Calculations on an Al atom (in CH3Al; bonded to C, and to 3 O of the surface) of reacted AlHMe2 (split into CH3Al (on O), H (on Al) and CH3 (on Al)) on pristine (0001) facet of α-phase Al<sub>2</sub>O<sub>3</sub> (adsorbate coverage of 0.73 per nm²) with PBEsol ΔSCF on r2SCAN+rVV10 geometries (remark: not checked against measurements; other products may be lower) yield a core-level Al 2p3/2 binding-energy shift (relative to Al bonded to H and 2 C in gaseous AlHMe2) of -1.02 eV.